{"formula": "a-In–Ga–Zn–O with cation ratio In:Ga:Zn = 1:2:1", "case": "O vacancy (charge +1; the missing O was bonded to 2 Ga and 1 Zn; nearest metals Ga at 1.9 Å, Zn at 1.9 Å, Ga at 1.9 Å, Ga at 3.1 Å and Ga at 3.3 Å)", "xc": "LAK on r²SCAN geometries", "remark": "not checked against measurements; a learned potential made the glass; the structure isn't a minimum in HSE06; this form is never the stable one in HSE06", "standard deviation of the full EPR spectrum due to In, Ga and H hyperfine splittings [mT]": 40.4, "standard deviation of the full EPR spectrum due to In, Ga and H hyperfine splittings excluding the largest-contributing nucleus [mT]": 20.1, "spin participation number divided by the number of atoms in the cell (N ≈ 170)": 0.069}
{"formula": "low-density a-InGaZnO₄ (ρ = 5.24 g/cm³)", "case": "O vacancy (charge +1; the missing O was bonded to 1 In, 1 Ga and 1 Zn; nearest metals In at 2.3 Å, Zn at 2.6 Å, Zn at 2.8 Å, Ga at 2.9 Å and In at 3.1 Å)", "xc": "LAK on r²SCAN geometries", "remark": "not checked against measurements; a learned potential made the glass; it may ionize in a larger cell; this form is never the stable one in HSE06", "standard deviation of the full EPR spectrum due to In, Ga and H hyperfine splittings [mT]": 537.4, "standard deviation of the full EPR spectrum due to In, Ga and H hyperfine splittings excluding the largest-contributing nucleus [mT]": 20.2, "spin participation number divided by the number of atoms in the cell (N ≈ 170)": 0.035}
{"formula": "amorphous Ga₂O₃ (a-Ga₂O₃)", "case": "O vacancy holding one H (charge 0; as H on metal; the missing O was bonded to 3 Ga; nearest metals Ga at 1.8 Å, Ga at 1.8 Å, Ga at 2.5 Å, Ga at 3.1 Å and Ga at 3.4 Å)", "xc": "HSE06 on r²SCAN geometries", "remark": "not checked against measurements; a learned potential made the glass; this form is never the stable one in HSE06", "standard deviation of the full EPR spectrum due to In, Ga and H hyperfine splittings [mT]": 110.2, "standard deviation of the full EPR spectrum due to In, Ga and H hyperfine splittings excluding the largest-contributing nucleus [mT]": 14.4, "spin participation number divided by the number of atoms in the cell (N ≈ 180)": 0.029}
{"formula": "amorphous In-Ga oxide (In:Ga = 1:2)", "case": "O vacancy (charge +1; the missing O was bonded to 1 In and 3 Ga; nearest metals In at 2.0 Å, Ga at 2.1 Å, Ga at 2.2 Å, Ga at 2.4 Å and Ga at 3.1 Å)", "xc": "HSE06 on r²SCAN geometries", "remark": "not checked against measurements; a learned potential made the glass; this form is never the stable one in HSE06", "standard deviation of the full EPR spectrum due to In, Ga and H hyperfine splittings [mT]": 522.9, "standard deviation of the full EPR spectrum due to In, Ga and H hyperfine splittings excluding the largest-contributing nucleus [mT]": 15.9, "spin participation number divided by the number of atoms in the cell (N ≈ 180)": 0.030}